{"compound": "low-density amorphous structure of InGaZnO₄ at 5.24 grams per cubic centimetre", "system": "O atom (neighbours Ga at 1.80 Å (which has 4 O), Zn at 1.92 Å (4 O), Zn at 1.94 Å (2 O); 2.68 Å from the defect) at an O vacancy (charge 0; the missing O was bonded to 1 Ga and 2 Zn; nearest metals Zn at 1.4 Å, Zn at 1.6 Å, Ga at 1.6 Å, Zn at 3.5 Å and Ga at 3.6 Å)", "method": "LAK on r2SCAN geometries", "remark": "such values missed their lab check; a learned potential made the glass", "quadrupole coupling C_Q of ¹⁷O [MHz]": 4.77, "field-gradient asymmetry η": 0.80}